DFT results

Compound, Symmetry, Case, Functional, Result
YZrP2, R-3m, -, DFT (PBEsol), DOS within ~0.2 eV of EF 0.385 states/eV per atom; mean magnitude of the group velocity on the Fermi surface 6.252 10⁵ m/s; arithmetic mean of the Voigt and Reuss shear moduli 73.12 GPa; Young's modulus (Voigt–Reuss–Hill average) 181.8 GPa; elastic stiffness c11 209.8 GPa; elastic stiffness c12 58.07 GPa
CrMo₃Ru₂, "R3̄m, #166", "(112̄0) biaxial strain, ε = +1.2%", DFT (PBEsol), DOS within ~0.2 eV of EF 0.719 states/eV per atom; E_strain 5.854 meV atom⁻¹; average in-plane stress (tensile positive) 5.394 GPa